formula & space group & experiment & functional & result \\
\hline
TmV17B36 & P6/mmm, no. 191 & - & DFT-PBEsol & density 5.58 g/cm³; energy above competing phases 21 meV/atom; states at Fermi level 0.37 per eV per atom \\
Ni12In4N3 & Im-3m & - & DFT (r2SCAN) & density 9.08 g/cm³; energy above competing phases 14 meV/atom; cohesive energy 4.32 eV/atom; states at Fermi level 0.30 per eV per atom \\
NiTiTe3 & P63mc, no. 186 & - & r2SCAN+rVV10 & density 6.93 g/cm³; energy above competing phases 102 meV/atom; cohesive energy 3.96 eV/atom; states at Fermi level 0.42 per eV per atom \\
Bi3GaO6 & Cmc21 & - & r2SCAN+rVV10 & density 8.79 g/cm³; energy above competing phases 58 meV/atom; cohesive energy 4.27 eV/atom \\
LiNiCuZnSb2 & I212121 & - & r2SCAN+rVV10 & density 7.01 g/cm³; energy above competing phases 49 meV/atom; cohesive energy 3.25 eV/atom; states at Fermi level 0.38 per eV per atom \\
RbPb2I4Br & C2/m, no. 12 & - & vdW-DF3-opt2 & density 6.08 g/cm³; energy above competing phases 15 meV/atom \\
RhTeBr & Pmmn, no. 59 & - & r2SCAN+rVV10 & density 6.82 g/cm³; energy above competing phases 41 meV/atom; cohesive energy 3.77 eV/atom; states at Fermi level 0.20 per eV per atom \\
Ra2InPaO6 & P4/mmm, no. 123 & - & DFT (r2SCAN) & density 8.89 g/cm³; energy above competing phases 27 meV/atom; cohesive energy 5.94 eV/atom \\
CsCu5AuP2 & P3m1 & - & DFT (r2SCAN) & density 7.47 g/cm³; energy above competing phases 128 meV/atom; cohesive energy 3.49 eV/atom; states at Fermi level 0.38 per eV per atom \\
GaSbO4 & P2/c, no. 13 & GaSbO4 (tetragonal, P42/mnm): density = 6.57 g/cm³ & DFT (r2SCAN) & density 6.69 g/cm³; energy above competing phases 17 meV/atom; cohesive energy 4.57 eV/atom \\
ScPd5Sn & P4/mmm, no. 123 & - & DFT (r2SCAN) & density 9.65 g/cm³; energy above competing phases 11 meV/atom; cohesive energy 4.68 eV/atom; states at Fermi level 0.21 per eV per atom \\
BaB2O4 & C2/c & BaB2O4 (β, R3c): density = 3.84 g/cm³ (single crystal, at 273 or 293 K) & r2SCAN+rVV10 & density 3.84 g/cm³; energy above competing phases 38 meV/atom; cohesive energy 6.66 eV/atom \\
BaCaYRu4Si4 & Cmmm & - & DFT (r2SCAN) & density 5.62 g/cm³; cohesive energy 5.53 eV/atom; states at Fermi level 0.516 per eV per atom \\
Cd15Zn16AlPTe31 & Cm, no. 8 & - & HSEsol & density 5.76 g/cm³; energy above competing phases 23 meV/atom \\
Yb6Cu22Al & Fm-3m & - & DFT (r2SCAN) & density 9.37 g/cm³; energy above competing phases 12 meV/atom; cohesive energy 3.69 eV/atom; states at Fermi level 0.46 per eV per atom \\
BaAc6Sb4Te2Se & I4/mmm & - & DFT-PBEsol & density 7.50 g/cm³; energy above competing phases 27 meV/atom; states at Fermi level 0.29 per eV per atom \\